{"compound": "hydroxylated (-111) surface of monoclinic HfO2 (2.3 terminal OH/nm², 2.3 bridging OH/nm², 2.3 H2O/nm²)", "system": "surface Hf atom (bonded to 6 O, and to S of the adsorbate; 2.0 Å below the adsorbate-free surface's top heavy atom) beside intact adsorbed EtSH, surface coverage 0.76 nm⁻²", "method": "PBEsol ΔSCF on r²SCAN+rVV10 geometries", "remark": "its lab check passed, but had no case like this; its calibration, in a metal, may not carry over; less sure for a transition metal in a compound", "binding energy E_b of the hafnium 4f7/2 level with respect to the vacuum level of the surface without adsorbates (calibrated to one measured line) [eV]": 20.68}
{"compound": "α-cristobalite SiO2(101) with 4.9 single silanols per nm²", "system": "band of the O-H stretch of hydrogen-bonded OH bonded to Hf and Si (one mode per cell) at the reacting site before the step O-HfBr3* + H → O-HfBr2* + HBr (earlier: HfBr4 binds at O-H and loses Br as HBr), 1.6 nm² cell", "method": "r²SCAN+rVV10", "remark": "not checked against measurements", "infrared band strength per cell for out-of-plane polarisation [km/mol]": 0.5}